TaMo$_6$ (R-3m)
functional: mBEEF
density of states within about 0.2 eV of the Fermi level: 0.475 states/eV per atom